Computed values

r2SCAN gives the W3Pt/zirconia interface (remark: a learned potential made the glass) a work function of the separated electrode of 4.39 eV and a rigid work of separation of 2.99 J/m2.
r2SCAN+rVV10 gives I41/amd YSi2(001) on Pnma SrRuO3(010) an ideal work of separation (W_sep) of 3.24 J/m2, a closest atomic contact across the interface of 1.73 angstrom and a ΔΦ (YSi2 relative to SrRuO3) of -0.258 eV.
r2SCAN+rVV10 with HSE06 band edges predicts that P42/mnm tin dioxide (100)/Pm-3m Ca3PN(110) has a valence-band edge of SnO2 above that of Ca3PN of -3.12 eV and a conduction-band edge of SnO2 above that of Ca3PN of -1.89 eV.
HSE06 with spin–orbit coupling predicts that Al0.5625Ga0.4375N/In0.25Al0.75N on GaN(0001) (remark: this method failed a lab check: barrier for holes) has a valence-band edge of Al0.5625Ga0.4375N above that of In0.25Al0.75N of -0.0947 eV.